At the revPBE level, AgCo₄Rh (P6̄, #174) (under biaxial strain of +4.5% in the (101̄0) plane) shows a density of electronic states g(E) within roughly 0.2 eV on either side of the Fermi level of 0.978 states/eV per atom, a spin polarization P close to the Fermi level of -68.89 % and a maximum site-projected spin moment of 1.945 Bohr magnetons.
According to r2SCAN+rVV10, CoPbH3 (Cmcm) (-1.2% biaxial strain in the (010) plane) has a density of electronic states g(E) within roughly 0.2 eV on either side of the Fermi level of 0.423 states/eV per atom, a strain energy of 1.377 meV per atom and a direction-averaged in-plane stress σip (positive for tension) of -1.812 GPa.